Simulation summary

| formula | space group | functional | remark | energy of mixing from GeSn2N4 and HfSn2N4 in the P21/m structure [meV/atom] |
|---|---|---|---|---|
| HfGeSn4N8 | Pm | PBE | doubtful: it includes the strain energy of another functional's geometry | 24.58 |